Computed values

compound; theory; remark; log10 of the forward rate coefficient in s⁻¹ at 200 °C; log10 of the forward rate coefficient in s⁻¹ at 300 °C; log10 of the forward rate coefficient in s⁻¹ at 400 °C; log10 of the reverse rate coefficient in s⁻¹ per surface site at 300 °C, for unit coverages of the reacting species; log10 of the reaction probability per incident gas molecule at 300 °C
AlF* + * → Al* + F* on Rh(100), with * a surface site; harmonic transition-state theory on r2SCAN+rVV10//rev-vdW-DF2; the same calculation in rev-vdW-DF2 missed its lab check on barriers; -10.0; -6.1; -3.3; 8.3; 0.0